First-principles data

When In_Hf point defect close to the interface of amorphous HfO2 on amorphous In2O3 (at a depth of 1.3 Å in amorphous HfO2 from interface 1, 6-fold coordinated by O) is calculated with HSE06 (remark: one site in one model; shallow levels aren't counted), the equilibrium trap charge state with E_F at E_v of a-In2O3 is 1 e and the stable defect charge for the Fermi level at the bottom of the conduction band of amorphous In2O3 is -1 e.